Computed values

We ran PBEsol on a 2D sheet of InSbTe₃ (-2% equibiaxial in-plane strain) (remark: doubtful) and found that its valence band maximum below the vacuum level is 4.65 eV.
When a 2D sheet of Hf₂ZrS₂Se₄ (+2.25% in-plane uniaxial strain perpendicular to the shortest lattice vector) is calculated with optB86b-vdW, the valence band maximum below the vacuum level is 5.94 eV.
When a 2D sheet of WMoSe₄ is calculated with HSE06@PBE, the valence band maximum below the vacuum level is 5.33 eV.
We ran PBE0@PBE on a sheet of ZrSn2PtSe8 (+1.5% biaxial strain in its plane) and found that its valence band maximum below the vacuum level is 6.66 eV.